{"compound": "a-Al2O3 with OH coverage of 7.2 nm⁻²", "system": "surface O atom (bonded to 3 Al, and to In of the adsorbate; 1.7 Å below the adsorbate-free surface's top heavy atom) beside reacted InMe3 (split into C2H6In (on O) and CH3 (on Al)), coverage 0.90 × 10¹⁴ cm⁻²", "method": "r2SCAN+rVV10", "remark": "one small patch, and a learned potential made the glass; the surface is metastable, as it has a lower form; other products may be lower", "smallest bonded O–Al distance [angstrom]": 1.83, "maximum O–Al bond length [angstrom]": 1.97, "distance from surface O to the bonded In atom of the adsorbate [angstrom]": 2.43}